Computed values

Within GGA-PBEsol, S substituting for C in Ge2SiC (R3m) (14.3% S) is found to have a density of states within about 0.4 eV of the Fermi energy of 0.202 states/eV per atom.
Within r2SCAN+SOC, a neutral missing P atom (V(P)) in Sc2Rh5P2 (P4/mmm, tetragonal) (36-atom simulation cell) is found to have a density of states within about 0.4 eV of the Fermi energy of 0.559 states/eV per atom.